{"compound": "Y3Zn2Al", "space_group": "P4/mmm", "method": "SevenNet-0 (machine-learned potential)", "enthalpy of formation [eV/atom]": -0.41}
{"compound": "Cs2NaRhCl6", "space_group": "Fm-3m", "method": "PET-OMat-S (machine-learned potential)", "remark": "without LO-TO splitting", "maximum zone-center phonon frequency (no LO-TO splitting) [cm^-1]": 292}
{"compound": "ZrSnPt3Se10", "space_group": "P3m1", "system": "at 3 GPa", "method": "LDA", "DOS within ~0.4 eV of E_F [states/eV per atom]": 0.219}
{"compound": "Ta2W4Mo", "space_group": "R-3m", "method": "optPBE-vdW", "DOS within ~0.2 eV of E_F [states/eV per atom]": 0.409}
{"compound": "ZnAc2O4", "space_group": "I4/mmm", "method": "MACE-MPA-0 (machine-learned potential)", "volume [Å3/atom]": 15.1}
{"compound": "Ti2Cr", "space_group": "Cmcm", "method": "HSE", "DOS within ~0.2 eV of E_F [states/eV per atom]": 0.864}
{"compound": "Nb6CN5", "space_group": "P-31m", "method": "GGA-PBEsol", "remark": "without LO-TO splitting", "maximum zone-center phonon frequency (no LO-TO splitting) [cm^-1]": 720}
{"compound": "AgZn2", "space_group": "P-3m1", "method": "r²SCAN", "lowest zone-centre optic mode frequency (negative when imaginary) [cm^-1]": 73.29}